Simulation summary

When CoRb3S3 [C2/m, #12] is calculated with r²SCAN, the net spin moment is 0.00 Bohr magnetons per atom.
We ran r²SCAN on CsKCrI4 [I-4m2] and found that its net spin moment is 0.00 Bohr magnetons per atom.
We ran r²SCAN on RuNiSrAs2 [P4/nmm, #129] and found that its net spin moment is 0.00 Bohr magnetons per atom.
We ran r²SCAN on CrSbO3 [Pnma] and found that its net spin moment is 0.00 Bohr magnetons per atom.
We ran r²SCAN on FeIr3 [Pm-3m] and found that its net spin moment is 0.00 Bohr magnetons per atom.
When HgKBO3 [C2/c, #15] is calculated with GGA-PBEsol, the net spin moment is 0.00 Bohr magnetons per atom.
When Cl3AsF6 [P2/c, #13] is calculated with r2SCAN+D4, the net spin moment is 0.00 Bohr magnetons per atom.
When MoZn3N4 [I-42m, #121] is calculated with r2SCAN+rVV10, the net spin moment is 0.00 Bohr magnetons per atom.
When PBr4Cl [P-43m, #215] is calculated with r2SCAN+D4, the net spin moment is 0.00 Bohr magnetons per atom.
When PbAgSeF [P4/nmm, #129] is calculated with r2SCAN+rVV10, the net spin moment is 0.00 Bohr magnetons per atom.
We ran r²SCAN on Cu5O2(SeO3)2Cl2 [P-1] and found that its net spin moment is 0.00 Bohr magnetons per atom.
When In2BaTe4 [I-42d, #122] is calculated with r²SCAN, the net spin moment is 0.00 Bohr magnetons per atom.
We ran r²SCAN on Mn4K3F13 [I4/mmm, #139] and found that its net spin moment is 0.00 Bohr magnetons per atom.
We ran GGA-PBE on W3Ti [Fm-3m, #225] and found that its net spin moment is 0.00 Bohr magnetons per atom.
When LuCd3 [Cmcm] is calculated with r²SCAN, the net spin moment is 0.00 Bohr magnetons per atom.
When BiPb2O6 [P42/mnm, #136] is calculated with r²SCAN, the net spin moment is 0.00 Bohr magnetons per atom.
When NiCoV [Imm2, #44] is calculated with r²SCAN, the net spin moment is 0.00 Bohr magnetons per atom.
When MoF3 [R-3, #148] is calculated with r2SCAN+U, the net spin moment is 0.00 Bohr magnetons per atom.
When RuRb4H6 [Im-3m, #229] is calculated with r2SCAN+rVV10, the net spin moment is 0.00 Bohr magnetons per atom.
We ran GGA-PBE on BaSbCl [Pnma, #62] and found that its net spin moment is 0.00 Bohr magnetons per atom.
We ran r²SCAN on Bi2Tl3HgNa2 [Cmmm, #65] and found that its net spin moment is 0.00 Bohr magnetons per atom.
When Nb2AsTe2 [P-3m1] is calculated with r2SCAN+D4, the net spin moment is 0.07 Bohr magnetons per atom.
We ran r²SCAN on AgIO3 [P21/c] and found that its net spin moment is 0.00 Bohr magnetons per atom.
When BaCaC2O6 [P-1, #2] is calculated with r²SCAN, the net spin moment is 0.00 Bohr magnetons per atom.